Computed values

gas-phase dissociative electron attachment e⁻ + ZnMe(tBu) → ZnMe⁻ + tBu
functional: r2SCAN-D4//ωB97X-D3(BJ)
remark: not checked against measurements
thermochemical threshold energy at 0 K: 1.56 eV

gas-phase dissociative electron attachment e⁻ + Ir(acac)(chd) → Ir(chd) + acac⁻, acac: acetylacetonato, chd: 1,3-cyclohexadiene
functional: PBE0-D3(BJ)//ωB97X-D3(BJ)
remark: not checked against measurements
thermochemical threshold energy at 0 K: 2.46 eV

gas-phase dissociative ionization e⁻ + Hf(NMe2)(OH)2 → Hf(OH)2 + NMe2⁺ + 2 e⁻
functional: CCSD(T)//ωB97X-D3(BJ)
remark: not checked against measurements; a ground state's spin is unsure; the ion is taken intact, though it has a lower isomer
thermochemical threshold energy at 0 K: 12.64 eV

gas-phase negative ion formation via e⁻ + POCl3 → POCl2 + Cl⁻
functional: CCSD(T)//ωB97X-D3(BJ)
remark: not checked against measurements
thermochemical threshold energy at 0 K: 0.15 eV

the gas-phase dissociative electron attachment e⁻ + SnH2(thf) → SnH(thf) + H⁻, thf: tetrahydrofuran
functional: CCSD(T)//ωB97X-D3(BJ)
remark: not checked against measurements
thermochemical threshold energy at 0 K: 2.05 eV

dissociative electron attachment to gas-phase GaCl2(OSiH3) producing GaCl2⁻ and SiH3O
functional: PBE0-D3(BJ)//ωB97X-D3(BJ)
remark: not checked against measurements
thermochemical threshold energy at 0 K: 1.21 eV

gas-phase ion-pair formation e⁻ + BCl(OEt) → B(OEt)⁺ + Cl⁻ + e⁻
functional: B2GP-PLYP-D3(BJ)//ωB97X-D3(BJ)
remark: not checked against measurements
thermochemical threshold energy at 0 K: 8.27 eV

Cl⁻ + C channel in DEA to gaseous CCl
functional: CCSD(T)//ωB97X-D3(BJ)
remark: not checked against measurements
thermochemical threshold energy at 0 K: 0.55 eV

gas-phase ion-pair formation e⁻ + PGMEA → CH3OCH2CH(O)CH3⁻ + CH3CO⁺ + e⁻, parent molecule: 1-methoxy-2-propyl acetate
functional: ωB97M-V//ωB97X-D3(BJ)
remark: not checked against measurements
thermochemical threshold energy at 0 K: 9.23 eV

gas-phase dissociative ionization e⁻ + Ru(OMe)2 → Ru(OMe)⁺ + OCH3 + 2 e⁻
functional: B2GP-PLYP-D3(BJ)//ωB97X-D3(BJ)
remark: not checked against measurements
thermochemical threshold energy at 0 K: 10.72 eV

gas-phase dissociative electron attachment e⁻ + WCl5(NHMe2) → WCl4(NHMe2)⁻ + Cl
functional: B2GP-PLYP-D3(BJ)//ωB97X-D3(BJ)
remark: not checked against measurements
thermochemical threshold energy at 0 K: 0.91 eV

gas-phase ion-pair formation e⁻ + ZnEt(OtBu) → Zn(OtBu)⁻ + C2H5⁺ + e⁻
functional: ωB97M-V//ωB97X-D3(BJ)
remark: not checked against measurements
thermochemical threshold energy at 0 K: 9.27 eV

formation of GaI3⁻ and neutral GaI3 by DEA to gaseous [GaI3]2
functional: r2SCAN-D4//ωB97X-D3(BJ)
remark: not checked against measurements
thermochemical threshold energy at 0 K: -1.52 eV

gas-phase dissociative ionization e⁻ + Ru(C6H6)(cod) → Ru(C6H6)⁺ + cod + 2 e⁻, cod: 1,5-cyclooctadiene
functional: r2SCAN-D4//ωB97X-D3(BJ)
remark: not checked against measurements
thermochemical threshold energy at 0 K: 10.16 eV

gas-phase dissociative electron attachment e⁻ + Et2S → CH3CH2SCH2CH2⁻ (as loosely held pieces) + H, parent molecule: diethyl sulfide
functional: r2SCAN-D4//ωB97X-D3(BJ)
remark: not checked against measurements
thermochemical threshold energy at 0 K: 2.53 eV

the gas-phase dissociative electron attachment e⁻ + InMe2Cl → InMe2 + Cl⁻
functional: PBE0-D3(BJ)//ωB97X-D3(BJ)
remark: not checked against measurements
thermochemical threshold energy at 0 K: 0.76 eV

dissociative attachment of an electron to an isolated Te(NH2) molecule yielding NH2⁻ and atomic Te
functional: PBE0-D3(BJ)//ωB97X-D3(BJ)
remark: not checked against measurements
thermochemical threshold energy at 0 K: 1.72 eV

gas-phase dissociative ionization e⁻ + Mo(NtBu)(OH)2 → Mo(OH)2 + NtBu⁺ (rearranged) + 2 e⁻
functional: r2SCAN-D4//ωB97X-D3(BJ)
remark: not checked against measurements; a ground state's spin is unsure
thermochemical threshold energy at 0 K: 10.54 eV

gas-phase ion-pair formation e⁻ + CuCp(NH3) → CuCp⁻ + NH3⁺ + e⁻
functional: B2GP-PLYP-D3(BJ)//ωB97X-D3(BJ)
remark: not checked against measurements; a structure keeps a stray imaginary mode
thermochemical threshold energy at 0 K: 10.77 eV

the gas-phase dissociative electron attachment e⁻ + ZnMe(StBu) → ZnMe⁻ + StBu
functional: ωB97M-V//ωB97X-D3(BJ)
remark: not checked against measurements
thermochemical threshold energy at 0 K: 2.69 eV

gas-phase ion-pair formation e⁻ + PHMe2 → PHMe⁺ + CH3⁻ + e⁻
functional: CCSD(T)//ωB97X-D3(BJ)
remark: not checked against measurements
thermochemical threshold energy at 0 K: 11.69 eV

gas-phase ion-pair formation e⁻ + Co(C2Me2)(CO)(NO) → Co(C2Me2)(CO)⁺ + NO⁻ + e⁻, C2Me2: 2-butyne
functional: ωB97M-V//ωB97X-D3(BJ)
remark: not checked against measurements; spin-contaminated
thermochemical threshold energy at 0 K: 7.65 eV

dipolar dissociation (DD) channel e + GeH2(SiH3) → H⁻ + [GeH(SiH3)]⁺ + e (gas phase, rearranged cation)
functional: PBE0-D3(BJ)//ωB97X-D3(BJ)
remark: not checked against measurements
thermochemical threshold energy at 0 K: 9.92 eV

the gas-phase dissociative ionization e⁻ + TaCl2(NMe2) → TaCl(NMe2)⁺ + Cl + 2 e⁻
functional: CCSD(T)//ωB97X-D3(BJ)
remark: not checked against measurements; a ground state's spin is unsure
thermochemical threshold energy at 0 K: 11.49 eV

EI fragmentation pathway CuCl + e⁻ → Cu⁺ + Cl + 2e⁻ (gas phase)
functional: ωB97M-V//ωB97X-D3(BJ)
remark: not checked against measurements
thermochemical threshold energy at 0 K: 11.49 eV

the gas-phase dissociative ionization e⁻ + TeMe(NCO) → Te(NCO) + CH3⁺ + 2 e⁻
functional: PBE0-D3(BJ)//ωB97X-D3(BJ)
remark: not checked against measurements
thermochemical threshold energy at 0 K: 12.22 eV

the gas-phase dissociative electron attachment e⁻ + ZrOBr2 → ZrBr2 + O⁻
functional: PBE0-D3(BJ)//ωB97X-D3(BJ)
remark: not checked against measurements
thermochemical threshold energy at 0 K: 6.02 eV

gas-phase ion-pair formation e⁻ + ZnMe(nPr) → ZnMe⁻ + nPr⁺ (rearranged) + e⁻
functional: r2SCAN-D4//ωB97X-D3(BJ)
remark: not checked against measurements
thermochemical threshold energy at 0 K: 9.20 eV

dissociative attachment of a free electron to CH2FCF3 (gas phase, products CF3CHF⁻ and H), parent molecule: 1,1,1,2-tetrafluoroethane
functional: CCSD(T)//ωB97X-D3(BJ)
remark: not checked against measurements
thermochemical threshold energy at 0 K: 2.86 eV

electron-induced loss of a singly charged hydrogen cation from gas-phase SnHBr leaving neutral SnBr and 2 free electrons
functional: B2GP-PLYP-D3(BJ)//ωB97X-D3(BJ)
remark: not checked against measurements
thermochemical threshold energy at 0 K: 15.98 eV

electron-induced loss of a singly charged oxygen cation from gas-phase Ti(O)H2 leaving neutral TiH2 and 2 free electrons
functional: PBE0-D3(BJ)//ωB97X-D3(BJ)
remark: not checked against measurements
thermochemical threshold energy at 0 K: 20.54 eV

dissociative attachment of a free electron to IrI3 (gas phase, products IrI2⁻ and I)
functional: ωB97M-V//ωB97X-D3(BJ)
remark: not checked against measurements; includes a large, rough spin-orbit shift; a ground state's spin is unsure
thermochemical threshold energy at 0 K: -2.18 eV